When a (101̄0)-oriented hexagonal SiSn₂Sr₆ surface [P6̄2m] (7.5 Å thick film) is calculated with HSE, the work function is 2.6 eV. We ran HSE12 on a (010)-oriented monoclinic ordered In₀.₂Ga₀.₆Al₀.₂P surface [Cm] (3.9 Å thick film) (remark: doubtful: it includes the strain energy of another functional's geometry) and found that its surface energy per unit area is 0.7 J/m^2. When a Ta atom occupying a Ca lattice site (TaCa) in orthorhombic CaGaSiSr [Amm2] (1 in every 7 substituted) is calculated with vdW-DF2 (remark: doubtful: it includes the strain energy of another functional's geometry), the ΔE_sub is 2.9 eV. When neutral F at an interstitial site (Fᵢ) in rhombohedral Bi₂CaO₆Ru [R3] (cell size N_atoms = 30) is calculated with GGA-PBEsol, the DOS within ~0.4 eV of EF is 0.317 states/eV per atom, the spin polarisation of the electronic states near the Fermi level is -56.73 %, the total spin moment ms of the cell is 6.999 μ_B and the largest single-site spin moment (m_max) is 1.345 μ_B. We ran GGA-PBEsol on a (110)-oriented orthorhombic AuCa₂N surface [Cmcm] (10.3 Å thick film) and found that its surface energy per unit area is 1.1 J/m^2. When K2PuCl6 [C2/m] is calculated with LDA+U, the net magnetic moment μ is 0.4 μB/atom. When a (112̄0)-oriented trigonal ordered Ga₀.₅Al₁.₅NP surface [P3m1] (8.7 Å thick film) is calculated with PBEsol+D3(BJ), the electron affinity (EA) is 4.0 eV. When rhombohedral AgY [R3̄m] is calculated with GGA-PBEsol, the DOS within ~0.4 eV of EF is 0.803 states/eV per atom. When the neutral Mo vacancy (VMo) (site 3 of 4) in monoclinic Mo₇W₅ [P2/m] (cell size N_atoms = 24) is calculated with r²SCAN, the DOS within ~0.4 eV of EF is 0.530 states/eV per atom. When a Li atom occupying a Si lattice site (LiSi) in orthorhombic silicon diselenide (1 in every 12 substituted) is calculated with DD-r2SCANH, the calculated widest gap in the density of states around EF is 1.746 eV, the calculated HOMO-LUMO energy gap ΔEHL is 0.844 eV, the total spin moment ms of the cell is 3 μ_B and the largest single-site spin moment (m_max) is 0.453 μ_B. Measurements on undoped SiSe2 (phase not stated) find a band gap of 2.4 eV. We ran HSE on the neutral O vacancy (VO) (site 2 of 2) in rhombohedral Al₂BiLaO₆ [R3] (cell size N_atoms = 40) and found that its calculated widest gap in the density of states around EF is 2.334 eV and its calculated HOMO-LUMO energy gap ΔEHL is 2.334 eV. We ran GGA-PBEsol on tetragonal magnesium hexafluorostannate [P4/mmm] and found that its cell volume per atom is 16 A^3/atom.